First-principles data

Ra7Mn6O19 in C2/m by r2SCAN → net magnetization 0.00 μB per atom